First-principles data

[DFT-HSE06] ZnCd₂SeTe₂ in Cm, No. 8: ΔEf = -0.6 eV per atom